DFT results

| Crystal | Case | Functional | Remark | Ga-F distance at the transition state (a bond that the reaction forms) [Å] | O-H distance at the transition state (a bond that the reaction forms) [Å] | N-H distance at the transition state (a bond that the reaction forms) [Å] | Scissile F–H bond length in the transition structure [angstrom] | Scissile O–H bond length in the transition structure [angstrom] | Lower bound on the imaginary frequency of the transition state [cm^-1] |
|---|---|---|---|---|---|---|---|---|---|
| GaN(10-10) with each surface Ga terminated by one F and each surface N by one H | etch step *GaF + *NH + HF(g) + H2O(g) → *GaF-F + *NH-H + H2O(g) (HF splitting its H-F bond over GaF and NH, with H2O as the proton's relay), 0.99 nm² supercell | r²SCAN+rVV10 | the saddle covers only a later part of the step | 1.94 | 0.97 | 1.23 | 2.36 | 1.34 | 580 |